Simulation summary

formula	space group	functional	result
LiMn2F9	P321	r2SCAN	mean discharge potential against lithium with a lower cut-off of 1.5 V 3.03 V; specific capacity for lithium down to 1.5 V 745 mAh/g; relative volume change upon reaction with lithium down to 1.5 V 24 %
AlSnF7	Cmcm	r2SCAN	mean discharge potential against lithium with a lower cut-off of 1.5 V 3.13 V; specific capacity for lithium down to 1.5 V 385 mAh/g; relative volume change upon reaction with lithium down to 1.5 V 35 %
MgMnF6	R-3	r2SCAN	mean discharge potential against lithium with a lower cut-off of 1.5 V 2.96 V; specific capacity for lithium down to 1.5 V 555 mAh/g; relative volume change upon reaction with lithium down to 1.5 V 18 %
KCo(CO3)2	R-3	r2SCAN+U	mean discharge potential against lithium with a lower cut-off of 1.5 V 3.03 V; specific capacity for lithium down to 1.5 V 369 mAh/g; relative volume change upon reaction with lithium down to 1.5 V 26 %; capacity fraction attributable to Co if fully reduced 100 %